DFT results

| Formula | Space group | Case | Functional | Remark | Result |
|---|---|---|---|---|---|
| cubic Y2O3 | Ia-3 | Bi on Y's site, on the Y site with 6 O neighbours at a mean 2.28 Å, net spin 1 μB at charge -1 and 0 μB at charge -2, in a metastable form at charge -1 | hybrid DFT (HSE06) | one charge is never the lowest (negative U); the host also self-traps holes; such energies were too low in their lab check | vertical emission energy for radiative hole capture at charge state -2 3.30 eV; vertical optical ionization energy, hole to the valence band, initial charge state -1 5.61 eV |
| HfZrO4 | Pc | S on O's site, on the O site with 2 Hf + 1 Zr neighbours at a mean 2.11 Å, net spin 1 μB at charge +3 and 0 μB at charge +2, in a metastable form at charge +2 | HISS | one charge is never the lowest (negative U); such values missed their lab check | photon energy of vertical emission on electron capture at charge +3, if radiative 3.36 eV; vertical excitation energy from the defect level to the CBM, initial charge state +2 6.48 eV |
| bixbyite In2O3 | Ia-3 | Ag on In's site, on the In site with 6 O neighbours at a mean 2.18 Å, net spin 1 μB at charge +1 and 0 μB at charge 0, in a metastable form at charge 0 | DD-r²SCAN | a lower electronic state was found; the host also self-traps holes; such values missed their lab check | vertical emission energy for radiative hole capture at charge state 0 0.62 eV; vertical optical ionization energy, hole to the valence band, initial charge state +1 2.43 eV |
| monoclinic hafnium oxide | - | complex formed by Hf-site W and the H interstitial (W$_{Hf}$–H$_{i}$), net spin moment: 2 μB for charge -1, 1 μB for charge -2, metastable defect configuration for charge -2 | DFT (r2SCAN) | one charge would lose its carrier to a band; the host also self-traps holes; such energies were too low in their lab check | vertical emission energy for radiative hole capture at charge state -2 3.66 eV |